| Crystal | System | Method | Remark | Result |
|---|---|---|---|---|
| Pca2_1 Hf0.5Zr0.5O2 (110) slab in vacuum (8 cation layers) | polar axis c, Hf and Zr in alternate planes, with 1 × (O added as a peroxide) on each face per 37 Å² cell | r2SCAN+rVV10 | not checked against measurements | effective coordination number in cation layer 1 (counted from the surface, mean of both faces) 5.9; effective coordination number in cation layer 2 (counted from the surface, mean of both faces) 6.3; effective coordination number in cation layer 3 (counted from the surface, mean of both faces) 6.8; effective coordination number in cation layer 4 (counted from the surface, mean of both faces) 6.8 |
| free-standing α-Ga2O3(10-10) slab (corundum, R-3c) with 10 cation layers | indexed on a 5.0 × 5.0 × 13.4 Å cell, bare | r2SCAN+rVV10 | not checked against measurements | effective coordination number in cation layer 1 (counted from the surface, mean of both faces) 3.8; effective coordination number in cation layer 2 (counted from the surface, mean of both faces) 5.4; effective coordination number in cation layer 3 (counted from the surface, mean of both faces) 5.5; effective coordination number in cation layer 4 (counted from the surface, mean of both faces) 5.6; effective coordination number in cation layer 5 (counted from the surface, mean of both faces) 5.8 |